DFT results

## ZrMoP (P-62m, No. 189), -1.6% (0001) biaxial strain
PBEsol results
strain normal to the (0001) plane: 1.331 %